Q: What does DFT-r2SCAN give for a Ga atom (bonded to 5 O; 2.51 Å from the defect) at interstitial H (charge +1; as a hydroxyl; nearest metals Ga at 2.5 Å, Ga at 2.6 Å, Ga at 2.6 Å, In at 2.8 Å and In at 2.9 Å) in amorphous In-Ga oxide (In:Ga = 2:1) (remark: not checked against measurements; a learned potential made the glass; without the cell's charged background, about 0.2 eV higher per unit of positive charge; with the core hole its sign may differ)?
A: The initial-state Ga 1s binding-energy shift (relative to its element's mean in the defect-free film) is 0.31 eV and the initial-state Ga 1s binding-energy shift (relative to the same atom without the defect) is 0.26 eV.

Task: estimate the DFT-r2SCAN result for a Ga atom (bonded to 4 O; 3.97 Å from the defect) at an O vacancy (charge +2; the missing O was bonded to 1 In, 1 Ga and 1 Zn; nearest metals Ga at 1.7 Å, Zn at 2.4 Å, In at 2.9 Å, Zn at 3.1 Å and In at 3.6 Å) in amorphous InGaZnO4 cooled from the melt at 270 K/ps (remark: not checked against measurements; a learned potential made the glass; the structure isn't a minimum in HSE06; without the cell's charged background, about 0.2 eV higher per unit of positive charge; with the core hole its sign may differ).
Answer: initial-state Ga 1s binding-energy shift (relative to its element's mean in the defect-free film) 0.53 eV and initial-state Ga 1s binding-energy shift (relative to the same atom without the defect) 0.23 eV

Q: What does DFT-r2SCAN give for a Ga atom (bonded to 4 O; 3.50 Å from the defect) at an O vacancy holding one H (charge -1; as H on metal; the missing O was bonded to 1 Ga and 3 Zn; nearest metals Ga at 1.5 Å, Zn at 1.7 Å, Zn at 1.8 Å, Zn at 2.0 Å and Ga at 3.3 Å) in amorphous Ga-Zn-O with Ga:Zn = 1:1 (remark: not checked against measurements; a learned potential made the glass; metals trap two of the electrons, and in HSE06 such forms are almost never as stable as charge +1; without the cell's charged background, about 0.2 eV higher per unit of positive charge; with the core hole its sign may differ)?
A: The initial-state Ga 1s binding-energy shift (relative to its element's mean in the defect-free film) is 0.30 eV and the initial-state Ga 1s binding-energy shift (relative to the same atom without the defect) is 0.17 eV.

Task: estimate the DFT-r2SCAN result for a Ga atom (bonded to 4 O; 2.33 Å from the defect) at interstitial H (charge -1; as a hydroxyl; nearest metals Ga at 2.3 Å, In at 2.7 Å, In at 2.7 Å, Zn at 3.1 Å and In at 3.2 Å) in amorphous indium gallium zinc oxide with an atomic ratio of In:Ga:Zn = 3:1:2 (remark: not checked against measurements; a learned potential made the glass; metals trap two of the electrons, and in HSE06 such forms are almost never as stable as charge +1; includes a lasting rearrangement of the glass; without the cell's charged background, about 0.2 eV higher per unit of positive charge; with the core hole its sign may differ).
Answer: initial-state Ga 1s binding-energy shift (relative to its element's mean in the defect-free film) -0.19 eV and initial-state Ga 1s binding-energy shift (relative to the same atom without the defect) 0.05 eV

Q: What does DFT-r2SCAN give for a Ga atom (bonded to 4 O; 3.72 Å from the defect) at an O vacancy (charge +2; the missing O was bonded to 2 In and 1 Ga; nearest metals In at 2.2 Å, In at 2.4 Å, Ga at 2.8 Å, Ga at 3.1 Å and Ga at 3.4 Å) in amorphous In-Ga-O with In:Ga = 1:1 (remark: not checked against measurements; a learned potential made the glass; includes a lasting rearrangement of the glass; without the cell's charged background, about 0.2 eV higher per unit of positive charge; with the core hole its sign may differ)?
A: The initial-state Ga 1s binding-energy shift (relative to its element's mean in the defect-free film) is 0.09 eV and the initial-state Ga 1s binding-energy shift (relative to the same atom without the defect) is 0.13 eV.

Task: estimate the DFT-r2SCAN result for a Ga atom (bonded to 4 O; 3.86 Å from the defect) at interstitial H (charge -1; as H on metal; nearest metals Zn at 1.7 Å, In at 2.1 Å, Zn at 2.3 Å, Ga at 2.6 Å and In at 3.2 Å) in amorphous In-Ga-Zn oxide (In:Ga:Zn = 1:1:2) (remark: not checked against measurements; a learned potential made the glass; usually not the lowest form at this charge; without the cell's charged background, about 0.2 eV higher per unit of positive charge; with the core hole its sign may differ).
Answer: initial-state Ga 1s binding-energy shift (relative to its element's mean in the defect-free film) -0.06 eV and initial-state Ga 1s binding-energy shift (relative to the same atom without the defect) -0.01 eV

Task: estimate the DFT-r2SCAN result for a Ga atom (bonded to 4 O; to 5 O without the defect; 2.11 Å from the defect) at an O vacancy holding one H (charge +1; as H on metal; the missing O was bonded to 3 Ga; nearest metals Ga at 1.7 Å, Ga at 1.9 Å, Ga at 2.1 Å, Ga at 3.3 Å and Ga at 3.4 Å) in Ga2O3 with an amorphous structure (remark: not checked against measurements; a learned potential made the glass; without the cell's charged background, about 0.2 eV higher per unit of positive charge; with the core hole its sign may differ).
Answer: initial-state Ga 1s binding-energy shift (relative to its element's mean in the defect-free film) 0.43 eV and initial-state Ga 1s binding-energy shift (relative to the same atom without the defect) 0.21 eV

Q: What does DFT-r2SCAN give for a Ga atom (with a share of the trapped electrons; neighbours O at 1.82, 1.90 and 1.92 Å; nearest metal Ga at 2.36 Å; 2.64 Å from the defect) at an O vacancy (charge 0; the missing O was bonded to 1 Ga and 3 Zn; nearest metals Zn at 2.1 Å, Zn at 2.1 Å, Zn at 2.5 Å, Ga at 2.6 Å and Ga at 3.1 Å) in amorphous In-Ga-Zn oxide (In:Ga:Zn = 1:3:6) (remark: not checked against measurements; a learned potential made the glass; with the core hole its sign may differ)?
A: The initial-state Ga 1s binding-energy shift (relative to its element's mean in the defect-free film) is -0.10 eV and the initial-state Ga 1s binding-energy shift (relative to the same atom without the defect) is -0.14 eV.

Task: estimate the DFT-r2SCAN result for a Ga atom (with a share of the trapped electrons; neighbours O at 1.80, 1.88 and 1.91 Å; nearest metal In at 2.87 Å; 1.67 Å from the defect) at an O vacancy (charge 0; the missing O was bonded to 2 In, 1 Ga and 1 Zn; nearest metals Ga at 1.7 Å, In at 2.1 Å, In at 2.4 Å, Zn at 2.7 Å and Zn at 2.9 Å) in amorphous indium gallium zinc oxide with an atomic ratio of In:Ga:Zn = 2:1:3 (remark: not checked against measurements; a learned potential made the glass; it may ionize in a larger cell; with the core hole its sign may differ).
Answer: initial-state Ga 1s binding-energy shift (relative to its element's mean in the defect-free film) -0.51 eV and initial-state Ga 1s binding-energy shift (relative to the same atom without the defect) 0.24 eV

Q: What does DFT-r2SCAN give for a Ga atom (bonded to 4 O; 3.77 Å from the defect) at an O vacancy holding one H (charge -1; as H on metal; the missing O was bonded to 1 In, 1 Ga and 1 Zn; nearest metals Ga at 1.8 Å, Zn at 2.0 Å, In at 2.5 Å, Zn at 3.0 Å and Zn at 3.3 Å) in amorphous indium gallium zinc oxide with an atomic ratio of In:Ga:Zn = 2:1:2 (remark: not checked against measurements; a learned potential made the glass; it may ionize in a larger cell; metals trap two of the electrons, and in HSE06 such forms are almost never as stable as charge +1; includes a lasting rearrangement of the glass; without the cell's charged background, about 0.2 eV higher per unit of positive charge; with the core hole its sign may differ)?
A: The initial-state Ga 1s binding-energy shift (relative to its element's mean in the defect-free film) is 0.10 eV and the initial-state Ga 1s binding-energy shift (relative to the same atom without the defect) is 0.32 eV.

Q: What does DFT-r2SCAN give for a Ga atom (bonded to 5 O; 3.56 Å from the defect) at an O vacancy holding two H (charge 0; as two H on metals; the missing O was bonded to 4 In; nearest metals In at 2.1 Å, In at 2.2 Å, In at 2.6 Å, In at 2.6 Å and In at 3.3 Å) in amorphous indium gallium zinc oxide with an atomic ratio of In:Ga:Zn = 4:2:3 (remark: not checked against measurements; a learned potential made the glass; with the core hole its sign may differ)?
A: The initial-state Ga 1s binding-energy shift (relative to its element's mean in the defect-free film) is -0.27 eV and the initial-state Ga 1s binding-energy shift (relative to the same atom without the defect) is -0.23 eV.

Q: What does DFT-r2SCAN give for a Ga atom (bonded to 6 O; to 5 O without the defect; 3.37 Å from the defect) at interstitial H (charge -1; as H on metal; nearest metals Zn at 1.7 Å, Ga at 1.9 Å, Ga at 2.5 Å, Ga at 2.8 Å and Zn at 3.1 Å) in amorphous indium gallium zinc oxide with an atomic ratio of In:Ga:Zn = 1:2:1 (remark: not checked against measurements; a learned potential made the glass; usually not the lowest form at this charge; includes a lasting rearrangement of the glass; without the cell's charged background, about 0.2 eV higher per unit of positive charge; with the core hole its sign may differ)?
A: The initial-state Ga 1s binding-energy shift (relative to its element's mean in the defect-free film) is -0.16 eV and the initial-state Ga 1s binding-energy shift (relative to the same atom without the defect) is -0.01 eV.

Q: What does DFT-r2SCAN give for a Ga atom (bonded to 4 O; 3.77 Å from the defect) at an O vacancy (charge +2; the missing O was bonded to 3 Ga; nearest metals Ga at 1.7 Å, Ga at 1.9 Å, Zn at 3.1 Å, Zn at 3.3 Å and Ga at 3.4 Å) in amorphous In-Ga-Zn oxide (In:Ga:Zn = 1:3:2) (remark: not checked against measurements; a learned potential made the glass; includes a lasting rearrangement of the glass; without the cell's charged background, about 0.2 eV higher per unit of positive charge; with the core hole its sign may differ)?
A: The initial-state Ga 1s binding-energy shift (relative to its element's mean in the defect-free film) is -0.35 eV and the initial-state Ga 1s binding-energy shift (relative to the same atom without the defect) is 0.00 eV.

Task: estimate the DFT-r2SCAN result for a Ga atom (bonded to 4 O; 1.72 Å from the defect) at an O vacancy (charge +2; the missing O was bonded to 2 In, 1 Ga and 1 Zn; nearest metals Ga at 1.7 Å, Zn at 2.1 Å, In at 2.4 Å, In at 2.5 Å and In at 3.5 Å) in amorphous indium gallium zinc oxide with an atomic ratio of In:Ga:Zn = 2:3:1 (remark: not checked against measurements; a learned potential made the glass; includes a lasting rearrangement of the glass; without the cell's charged background, about 0.2 eV higher per unit of positive charge; with the core hole its sign may differ).
Answer: initial-state Ga 1s binding-energy shift (relative to its element's mean in the defect-free film) 0.09 eV and initial-state Ga 1s binding-energy shift (relative to the same atom without the defect) 0.26 eV

Q: What does DFT-r2SCAN give for a Ga atom (bonded to 4 O and 1 H; to 4 O without the defect; 2.04 Å from the defect) at interstitial H (charge -1; as H on metal; nearest metals In at 1.8 Å, Ga at 2.0 Å, Ga at 2.6 Å, Zn at 2.8 Å and In at 3.4 Å) in amorphous indium gallium zinc oxide with an atomic ratio of In:Ga:Zn = 5:1:3 (remark: not checked against measurements; a learned potential made the glass; usually not the lowest form at this charge; without the cell's charged background, about 0.2 eV higher per unit of positive charge; with the core hole its sign may differ)?
A: The initial-state Ga 1s binding-energy shift (relative to its element's mean in the defect-free film) is -0.27 eV and the initial-state Ga 1s binding-energy shift (relative to the same atom without the defect) is 0.01 eV.

Task: estimate the DFT-r2SCAN result for a Ga atom (bonded to 5 O; 3.51 Å from the defect) at an O vacancy holding one H (charge +1; as H on metal; the missing O was bonded to 1 In and 3 Ga; nearest metals Ga at 2.0 Å, In at 2.3 Å, Ga at 2.4 Å, Ga at 2.9 Å and In at 3.6 Å) in amorphous In-Ga oxide (In:Ga = 1:5) (remark: not checked against measurements; a learned potential made the glass; without the cell's charged background, about 0.2 eV higher per unit of positive charge; with the core hole its sign may differ).
Answer: initial-state Ga 1s binding-energy shift (relative to its element's mean in the defect-free film) -0.44 eV and initial-state Ga 1s binding-energy shift (relative to the same atom without the defect) -0.02 eV

Q: What does DFT-r2SCAN give for a Ga atom (bonded to 4 O; 3.13 Å from the defect) at interstitial H (charge -1; as H on metal; nearest metals Ga at 1.6 Å, Zn at 2.0 Å, Zn at 2.8 Å, Zn at 2.9 Å and Zn at 3.1 Å) in amorphous Ga-Zn-O with Ga:Zn = 1:5 (remark: not checked against measurements; a learned potential made the glass; usually not the lowest form at this charge; includes a lasting rearrangement of the glass; without the cell's charged background, about 0.2 eV higher per unit of positive charge; with the core hole its sign may differ)?
A: The initial-state Ga 1s binding-energy shift (relative to its element's mean in the defect-free film) is -0.26 eV and the initial-state Ga 1s binding-energy shift (relative to the same atom without the defect) is -0.02 eV.

Task: estimate the DFT-r2SCAN result for a Ga atom (bonded to 4 O; 3.96 Å from the defect) at interstitial H (charge +1; as a hydroxyl; nearest metals Ga at 2.5 Å, Zn at 2.6 Å, Ga at 2.8 Å, Ga at 3.4 Å and Zn at 3.5 Å) in amorphous Ga-Zn-O with Ga:Zn = 5:1 (remark: not checked against measurements; a learned potential made the glass; includes a lasting rearrangement of the glass; without the cell's charged background, about 0.2 eV higher per unit of positive charge; with the core hole its sign may differ).
Answer: initial-state Ga 1s binding-energy shift (relative to its element's mean in the defect-free film) -0.12 eV and initial-state Ga 1s binding-energy shift (relative to the same atom without the defect) 0.07 eV

Q: What does DFT-r2SCAN give for a Ga atom (neighbours O at 1.80, 1.84, 1.99 and 2.05 Å; H at 1.68 Å; nearest metal Ga at 2.79 Å; 1.68 Å from the defect) at an O vacancy holding one H (charge -1; as H on metal; the missing O was bonded to 4 Ga; nearest metals Ga at 1.7 Å, Ga at 2.0 Å, Ga at 2.2 Å, Ga at 2.2 Å and Ga at 3.3 Å) in amorphous In-Ga-O with In:Ga = 1:2 (remark: not checked against measurements; a learned potential made the glass; it may ionize in a larger cell; metals trap two of the electrons, and in HSE06 such forms are almost never as stable as charge +1; without the cell's charged background, about 0.2 eV higher per unit of positive charge; with the core hole its sign may differ)?
A: The initial-state Ga 1s binding-energy shift (relative to its element's mean in the defect-free film) is 0.25 eV and the initial-state Ga 1s binding-energy shift (relative to the same atom without the defect) is 0.30 eV.

Task: estimate the DFT-r2SCAN result for a Ga atom (neighbours O at 1.90, 1.91, 1.95 and 1.97 Å; H at 1.67 Å; nearest metal Zn at 2.88 Å; 1.67 Å from the defect) at interstitial H (charge -1; as H on metal; nearest metals Ga at 1.7 Å, Zn at 1.7 Å, In at 3.0 Å, Ga at 3.0 Å and In at 3.2 Å) in amorphous indium gallium zinc oxide with an atomic ratio of In:Ga:Zn = 2:2:1 (remark: not checked against measurements; a learned potential made the glass; usually not the lowest form at this charge; includes a lasting rearrangement of the glass; without the cell's charged background, about 0.2 eV higher per unit of positive charge; with the core hole its sign may differ).
Answer: initial-state Ga 1s binding-energy shift (relative to its element's mean in the defect-free film) 0.05 eV and initial-state Ga 1s binding-energy shift (relative to the same atom without the defect) 0.03 eV

Task: estimate the DFT-r2SCAN result for a Ga atom (bonded to 4 O; 3.27 Å from the defect) at interstitial H (charge -1; as H on metal; nearest metals Ga at 1.6 Å, Zn at 1.8 Å, Ga at 2.9 Å, Ga at 3.2 Å and Zn at 3.2 Å) in amorphous Ga-Zn-O with Ga:Zn = 2:1 (remark: not checked against measurements; a learned potential made the glass; usually not the lowest form at this charge; includes a lasting rearrangement of the glass; without the cell's charged background, about 0.2 eV higher per unit of positive charge; with the core hole its sign may differ).
Answer: initial-state Ga 1s binding-energy shift (relative to its element's mean in the defect-free film) 0.36 eV and initial-state Ga 1s binding-energy shift (relative to the same atom without the defect) 0.00 eV